Computed values

| Compound | Space group | Case | Method | Remark | Result |
|---|---|---|---|---|---|
| B1 SiC | - | (001) facet, 16.2 Å film | PBE+D3 | - | mean density of states in a window of roughly ±0.2 eV centred on EF 0.226 states/eV per atom |
| SnSi2 | I4/mmm | (110) surface, 9.4 Å film | PBEsol | doubtful: the k-mesh, or the interpolation on it, may be too coarse | mean density of states in a window of roughly ±0.2 eV centred on EF 0.455 states/eV per atom |
| TiZrCN | P4/mmm | - | LDA | - | mean density of states in a window of roughly ±0.2 eV centred on EF 0.333 states/eV per atom; mean magnitude of the group velocity on the Fermi surface 6.052 10⁵ m/s |
| Ni3Fe | - | (111) film, about 8 Å thick, with Pt for the outermost Ni | AM05 | - | mean density of states in a window of roughly ±0.2 eV centred on EF 0.811 states/eV per atom; largest local magnetic moment (spin contribution) 2.950 μB |
| FeB | I41/amd | (110) surface, 4.1 Å film | r2SCAN | - | mean density of states in a window of roughly ±0.2 eV centred on EF 0.545 states/eV per atom; DOS spin polarization near EF -29.82 %; largest local magnetic moment (spin contribution) 2.287 μB |
| Rh3Te2 | Cmcm | (100) facet, 7.4 Å film | PBE | - | mean density of states in a window of roughly ±0.2 eV centred on EF 0.537 states/eV per atom |
| Mo2N | R-3m | - | PBE | - | mean density of states in a window of roughly ±0.2 eV centred on EF 0.586 states/eV per atom; mean magnitude of the group velocity on the Fermi surface 3.975 10⁵ m/s |
| B1 ZrN | - | (001) facet, 4.6 Å film | LDA | - | mean density of states in a window of roughly ±0.2 eV centred on EF 0.494 states/eV per atom |
| Fe5Ni | Cmmm | - | PBE | doubtful | mean density of states in a window of roughly ±0.2 eV centred on EF 0.790 states/eV per atom |
| AlCu | Pmmn | (001) facet, 15.5 Å film | PBE | - | mean density of states in a window of roughly ±0.2 eV centred on EF 0.357 states/eV per atom |
| MoGeSi | I4mm | (110) surface, 11.5 Å film | PBE | - | mean density of states in a window of roughly ±0.2 eV centred on EF 0.523 states/eV per atom |
| MgCuAl2 | Cmcm | - | PBE | - | mean density of states in a window of roughly ±0.2 eV centred on EF 0.282 states/eV per atom |
| BaMnGe | P4/nmm | (100) facet, 9.9 Å film | rev-vdW-DF2 | doubtful: this method may have relaxed the cell to another structure than the given one | mean density of states in a window of roughly ±0.2 eV centred on EF 0.923 states/eV per atom; DOS spin polarization near EF 20.37 %; largest local magnetic moment (spin contribution) 1.517 μB |
| Co | Fm-3m | (111) surface, 8.1 Å film | WC | - | mean density of states in a window of roughly ±0.2 eV centred on EF 0.801 states/eV per atom; DOS spin polarization near EF -61.51 %; largest local magnetic moment (spin contribution) 1.741 μB |
| AuInSn2 | P4/mmm | - | PBE | - | mean density of states in a window of roughly ±0.2 eV centred on EF 0.384 states/eV per atom |
| Sr2CuO2Br2 | I4/mmm | - | PBE | - | mean density of states in a window of roughly ±0.2 eV centred on EF 0.125 states/eV per atom |